First-principles data

Within r2SCAN meta-GGA, Ba2MgS3 [No. 164] is found to have a formation energy per atom of -2.05 eV/atom. WZrS4 [Cmm2] was studied in HSE06+D3(BJ) (remark: doubtful: it includes the strain energy of another functional's geometry), where its formation energy per atom equals -1.15 eV/atom. Within DFT-LDA, Cr4Zn2CS [P-3m1] (remark: not the ground state; doubtful: it includes the strain energy of another functional's geometry) is found to have a formation energy per atom of -0.02 eV/atom. Within DFT (PBEsol), Co6Al [No. 148] is found to have a formation energy per atom of 0.01 eV/atom. Ge3Pb4C3 [No. 160] was studied in MS2 (remark: doubtful: it includes the strain energy of another functional's geometry), where its formation energy per atom equals 0.73 eV/atom. Within r2SCAN meta-GGA, AuSi2 [No. 61] is found to have a formation energy per atom of 0.12 eV/atom. Cl3F [Cmc21] was studied in rev-vdW-DF2, where its formation energy per atom equals -0.36 eV/atom. V5OsSi2 [No. 115] was studied in PET-OMat-S (machine-learned potential), where its formation energy per atom equals -0.54 eV/atom.